DFT results

As measured, CdS (P63mc) has a hole mass of 0.8 m_e (300 K) and an electron mass of 0.21 m_e (wurtzite, 300 K). According to a calculation of effective masses (r²SCAN on HSE06's structure, without spin-orbit coupling), wurtzite CdS has a m*_DOS,e of 0.16 m₀, a hole density-of-states effective mass of 2.00 m₀, a ⟨m_h*⟩ of 1.26 m₀, a minimum energy separation to the next conduction band for states near the CBM of 1.50 eV, a minimum directional electron effective mass of 0.16 m₀ and a maximum directional electron effective mass of 0.17 m₀.